Computed values

CeOI (P4/nmm) by r²SCAN+rVV10 => N$_{v}$ at 300 K 5.5e+20 cm⁻³, VB1–VB2 splitting in the spin channel of the VBM 0.00 eV, splitting between the highest spin-up and highest spin-down valence states 2.37 eV
Rb3KAu2H6 (P-3m1) by r2SCAN => calculated smallest valence-to-conduction band separation at the same k-point 2.21 eV, calculated band gap including spin-orbit coupling 2.14 eV